Calculated properties

Task: estimate the DFT (PBEsol) result for an iridium dopant on a cadmium site (Ir_Cd) in orthorhombic SnCd₂O₄ (1 in every 8 substituted).
Answer: substitution energy 3.63 eV

Q: What does DFT (r2SCAN) give for a sodium dopant on a potassium site (Na_K) in potassium tin fluoride (KSnF₃) (space group P2₁/m) (1 in every 6 substituted)?
A: The substitution energy is 0.41 eV.

Q: What does r2SCAN+SOC give for an aluminum dopant on a zinc site (Al_Zn) in Sr-Au-Zn compound SrAu₃Zn₂ (space group P6/mmm) (1 in every 12 substituted) (remark: doubtful: it includes the strain energy of another functional's geometry)?
A: The substitution energy is -0.33 eV.

Task: estimate the hybrid DFT (HSE06) result for N substituting for O (site 1 of 4) in Cu2As2O7 (space group C2/c) (1 in 28) (remark: not the ground state).
Answer: substitution energy 4.49 eV

Task: estimate the DFT-LDA result for a ruthenium dopant on an indium site (Ru_In) in InSb-I (1 in every 16 substituted) (remark: doubtful: it includes the strain energy of another functional's geometry).
Answer: substitution energy 2.11 eV

Q: What does hybrid DFT (HSE06) give for a gallium dopant on a zinc site (Ga_Zn) (4-fold site) in barium magnesium zinc silicide (Ba₂MgZn₃Si₄) (space group P-4m2) (1 in every 12 substituted)?
A: The substitution energy is -0.28 eV.

Q: What does vdW-DF give for a nitrogen dopant on a germanium site (N_Ge) (site 2 of 5) in Ge₅Si (space group P2₁) (1 in every 20 substituted) (remark: doubtful: it includes the strain energy of another functional's geometry)?
A: The substitution energy is 1.15 eV.

Q: What does r2SCAN+SOC give for a bismuth dopant on a hafnium site (Bi_Hf) in hafnium nickel silicide (HfNi₂Si₂) (space group I4/mmm) (1 in every 5 substituted) (remark: doubtful: it includes the strain energy of another functional's geometry)?
A: The substitution energy is 5.03 eV.

Q: What does optPBE-vdW give for a chlorine dopant on an oxygen site (Cl_O) in potassium lead oxide (K₂Pb₂O₃) (space group I2₁3) (1 in every 12 substituted) (remark: doubtful: it includes the strain energy of another functional's geometry)?
A: The substitution energy is 1.25 eV.

Task: estimate the DFT (PBEsol) result for a germanium dopant on a gallium site (Ge_Ga) in titanium nickel gallium nitride (Ti₄NiGaN₂) (space group P-6m2) (1 in every 4 substituted).
Answer: substitution energy -0.27 eV

Task: estimate the DFT (PBEsol) result for Sb substituting for Si (8-fold site) in CaNi4Si6 (space group I-42m) (1 in 18).
Answer: substitution energy 1.01 eV

Q: What does vdW-DF3-opt1 give for a calcium dopant on a silver site (Ca_Ag) (site 2 of 2) in Ag₃PS₄ (space group Pmn2₁) (1 in every 12 substituted) (remark: doubtful: it includes the strain energy of another functional's geometry)?
A: The substitution energy is -2.40 eV.

Task: estimate the PET-OMat-S (machine-learned potential) result for an aluminum dopant on a germanium site (Al_Ge) in titanium germanide (Ti₂Ge) (space group I4/mcm) (1 in every 8 substituted).
Answer: substitution energy 1.02 eV

Q: What does DFT (r2SCAN) give for Ti substituting for Hf in Be2Hf (space group P6/mmm) (1 in 12)?
A: The substitution energy is 0.25 eV.

Q: What does DFT (r2SCAN) give for a tantalum dopant on a tungsten site (Ta_W) (site 1 of 2) in strontium tungsten oxide (Sr₃WO₆) (space group R-3) (1 in every 4 substituted) (remark: doubtful)?
A: The substitution energy is -0.05 eV.

Task: estimate the optB88-vdW result for a tantalum dopant on a bismuth site (Ta_Bi) in alpha-FeBiO₃ (1 in every 8 substituted) (remark: doubtful: it includes the strain energy of another functional's geometry).
Answer: substitution energy -3.73 eV